| Compound | Symmetry | Theory | Formation energy from the elements [eV/atom] |
|---|---|---|---|
| orthorhombic Pd6PtAg5 | Immm | DFT (r2SCAN) | -0.04 |
| trigonal SrSbTeO6 | P-31c | DFT (r2SCAN) | -1.75 |